Crystal, Case, Method, Remark, Result
a-Ga-Zn-O (cation ratio Ga:Zn = 2:1), "Ga atom (bonded to 4 O; 3.71 Å from the defect) at interstitial H (charge -1; as H on metal; nearest metals Ga at 1.6 Å, Zn at 2.1 Å, Zn at 2.8 Å, Ga at 2.9 Å and Zn at 3.5 Å)", DFT (r2SCAN), such values missed their lab check; a learned potential made the glass; usually not the lowest form at this charge; includes a lasting rearrangement of the glass, C_Q(⁷¹Ga) 19.5 MHz; electric-field-gradient (EFG) asymmetry η 0.67
a-In-Ga-O (cation ratio In:Ga = 1:5), "Ga atom (bonded to 4 O; to 5 O without the defect; 3.80 Å from the defect) at an O vacancy holding one H (charge +1; as H on metal; the missing O was bonded to 1 In and 2 Ga; nearest metals Ga at 1.8 Å, In at 2.3 Å, Ga at 3.0 Å, Ga at 3.6 Å and Ga at 3.7 Å)", HSE06 on r²SCAN geometries, such values missed their lab check; a learned potential made the glass; includes a lasting rearrangement of the glass, C_Q(⁷¹Ga) -15.7 MHz
amorphous Ga-Zn oxide (Ga:Zn = 5:1), "Ga atom (bonded to 4 O; 2.48 Å from the defect) at interstitial H (charge -1; as a hydroxyl; nearest metals Ga at 2.4 Å, Ga at 2.5 Å, Ga at 2.5 Å, Ga at 2.6 Å and Zn at 2.6 Å)", HSE06 on r²SCAN geometries, "such values missed their lab check; a learned potential made the glass; metals trap two of the electrons; includes a lasting rearrangement of the glass; the sign means little, as η is near 1", C_Q(⁷¹Ga) 13.4 MHz
"amorphous multicomponent oxide with In, Ga and Zn cations in a mole ratio of 1:4:1", "Ga atom (bonded to 5 O and 1 H; to 6 O without the defect; 1.93 Å from the defect) at an O vacancy holding one H (charge -1; as H on metal; the missing O was bonded to 1 In and 3 Ga; nearest metals Ga at 1.8 Å, Ga at 2.0 Å, In at 2.5 Å, Ga at 2.5 Å and Ga at 3.1 Å)", DFT (r2SCAN), "such values missed their lab check; a learned potential made the glass; metals trap two of the electrons, and in HSE06 such forms are almost never as stable as charge +1", C_Q(⁷¹Ga) -9.3 MHz; electric-field-gradient (EFG) asymmetry η 0.63